First-principles data

low-cristobalite SiO₂(101) (single-silanol coverage: 4.9 nm⁻²), band of the bend of OH bonded to Si (mixed with the Si-O stretch of OH bonded to Si; motion of the slab's own bonds; the higher in wavenumber of 2 such; one mode per cell) at the reacting site before the step O-MoOCl3* + NH3 → O-MoOCl2(NH2)* + HCl (earlier: MoOCl4 binds at O-H and loses Cl as HCl), cell covering 1.6 square nanometres by rev-vdW-DF2 (remark: such values missed their lab check in r2SCAN+rVV10) => harmonic normal-mode frequency 933 cm-1